Calculated properties

crystal & space group & functional & result \\
\hline
monoclinic NH11F8 & P21/c & r2SCAN+rVV10 & mean Bader effective charge Q_B of N -1.14 e; mean Bader effective charge Q_B of H 0.67 e; mean Bader effective charge Q_B of F -0.77 e \\
rhombohedral Ca2TeS & R-3m & r2SCAN+rVV10 & mean Bader effective charge Q_B of Ca 1.49 e; mean Bader effective charge Q_B of Te -1.44 e; mean Bader effective charge Q_B of S -1.55 e \\
tetragonal Pd2Mg2Sr & I4/mmm & DFT-r2SCAN & mean Bader effective charge Q_B of Sr 1.37 e; mean Bader effective charge Q_B of Mg 1.43 e; mean Bader effective charge Q_B of Pd -2.12 e \\
K2NiF4-type FeK2F4 & - & r2SCAN+U & mean Bader effective charge Q_B of K 0.89 e; mean Bader effective charge Q_B of Fe 1.57 e; mean Bader effective charge Q_B of F -0.84 e \\
tetragonal YLa4P5 & I4/m & r2SCAN+rVV10 & mean Bader effective charge Q_B of La 1.71 e; mean Bader effective charge Q_B of Y 1.88 e; mean Bader effective charge Q_B of P -1.74 e \\
rhombohedral InKH & R-3m & r2SCAN+rVV10 & mean Bader effective charge Q_B of K 0.77 e; mean Bader effective charge Q_B of In -0.18 e; mean Bader effective charge Q_B of H -0.60 e \\
La2Pd4Si3P & P4mm & DFT-r2SCAN & mean Bader effective charge Q_B of La 1.60 e; mean Bader effective charge Q_B of Pd -0.63 e; mean Bader effective charge Q_B of Si 0.10 e; mean Bader effective charge Q_B of P -1.00 e \\
trigonal BiSb2 & P-3m1 & r2SCAN+rVV10 & mean Bader effective charge Q_B of Bi 0.11 e; mean Bader effective charge Q_B of Sb -0.05 e \\
triclinic MnN4H10S2O8 & P-1 & r2SCAN+U+rVV10 & mean Bader effective charge Q_B of Mn 1.59 e; mean Bader effective charge Q_B of N -0.81 e; mean Bader effective charge Q_B of H 0.50 e; mean Bader effective charge Q_B of S 4.07 e; mean Bader effective charge Q_B of O -1.43 e \\
tetragonal GaCo2Ti3 & P4/mmm & DFT-r2SCAN & mean Bader effective charge Q_B of Ti 1.21 e; mean Bader effective charge Q_B of Co -1.27 e; mean Bader effective charge Q_B of Ga -1.09 e \\
tetragonal SnRhMnO6 & P42nm & r2SCAN+U & mean Bader effective charge Q_B of Mn 2.05 e; mean Bader effective charge Q_B of Rh 1.72 e; mean Bader effective charge Q_B of Sn 2.62 e; mean Bader effective charge Q_B of O -1.07 e \\
triclinic Ga3FeLa4O12 & P-1 & r2SCAN+U & mean Bader effective charge Q_B of La 2.16 e; mean Bader effective charge Q_B of Fe 1.91 e; mean Bader effective charge Q_B of Ga 1.99 e; mean Bader effective charge Q_B of O -1.38 e \\
trigonal SnCa2I6 & P-31m & r2SCAN+rVV10 & mean Bader effective charge Q_B of Ca 1.52 e; mean Bader effective charge Q_B of Sn 0.97 e; mean Bader effective charge Q_B of I -0.67 e \\
orthorhombic SnGaBa2S5 & Cmc21 & r2SCAN+rVV10 & mean Bader effective charge Q_B of Ba 1.48 e; mean Bader effective charge Q_B of Ga 1.26 e; mean Bader effective charge Q_B of Sn 1.34 e; mean Bader effective charge Q_B of S -1.11 e \\
triclinic AgCu3 & P-1 & DFT-r2SCAN & mean Bader effective charge Q_B of Cu 0.05 e; mean Bader effective charge Q_B of Ag -0.16 e \\
InBF4 & Pmn21 & DFT-r2SCAN & mean Bader effective charge Q_B of In 0.98 e; mean Bader effective charge Q_B of B 2.52 e; mean Bader effective charge Q_B of F -0.87 e \\
orthorhombic CrCd2LiF8 & Cmmm & r2SCAN+U & mean Bader effective charge Q_B of Li 0.93 e; mean Bader effective charge Q_B of Cd 1.53 e; mean Bader effective charge Q_B of Cr 2.07 e; mean Bader effective charge Q_B of F -0.76 e \\
YNiIn2 & Cmcm & DFT-r2SCAN & mean Bader effective charge Q_B of Y 1.61 e; mean Bader effective charge Q_B of Ni -0.90 e; mean Bader effective charge Q_B of In -0.36 e \\
orthorhombic Ni2LaCa & Amm2 & DFT-r2SCAN & mean Bader effective charge Q_B of Ca 1.27 e; mean Bader effective charge Q_B of La 1.14 e; mean Bader effective charge Q_B of Ni -1.21 e \\
orthorhombic W2CeBaN6 & Amm2 & DFT-r2SCAN & mean Bader effective charge Q_B of Ba 1.49 e; mean Bader effective charge Q_B of Ce 2.14 e; mean Bader effective charge Q_B of W 2.55 e; mean Bader effective charge Q_B of N -1.45 e \\
hexagonal AlCoLa3S7 & P63 & DFT-r2SCAN & mean Bader effective charge Q_B of La 1.96 e; mean Bader effective charge Q_B of Co 0.95 e; mean Bader effective charge Q_B of Al 2.35 e; mean Bader effective charge Q_B of S -1.31 e \\
monoclinic Cu3P2O8 & P21/c & r2SCAN+U & mean Bader effective charge Q_B of Cu 1.32 e; mean Bader effective charge Q_B of P 3.87 e; mean Bader effective charge Q_B of O -1.46 e \\
trigonal TiTlNaF6 & P312 & DFT-r2SCAN & mean Bader effective charge Q_B of Na 0.91 e; mean Bader effective charge Q_B of Tl 0.94 e; mean Bader effective charge Q_B of Ti 2.54 e; mean Bader effective charge Q_B of F -0.73 e \\
marcasite-type RuSb2 & Pnnm & DFT-r2SCAN & mean Bader effective charge Q_B of Ru -0.40 e; mean Bader effective charge Q_B of Sb 0.20 e \\